Simulation summary

crystal  space group  system  functional  remark  electron affinity [eV]
rhombohedral K4NaAt5  R-3m  (11-20) facet, t_film = 10.0 Å  GGA-PBEsol  -  2.47
Ra2AsI  R-3m  (11-20) surface, 9.8 Å film  r²SCAN+D3(BJ)-ATM  -  1.83
monoclinic V2Sn3S10  C2/m  ultrathin sheet, layer count 1  r²SCAN+D3(BJ)  -  6.29
Sr2ZrO4  Pbam  (010) surface, 15.3 Å film  r²SCAN+rVV10  -  1.10
ZrS2Br2  -  Cl substituting for Br in a sheet, 25% Cl  WC  doubtful: the result may have an error that comes from the set-up or the analysis  4.62
PbO2  Pnma  (001) surface, 11.3 Å film  AM05  -  7.20
orthorhombic CsPb2Cl5  Immm  (100) facet, t_film = 4.3 Å  HSE06  -  2.22
Ag2GeS3  P21/c  (001) surface, 11.7 Å film  r²SCAN  -  3.73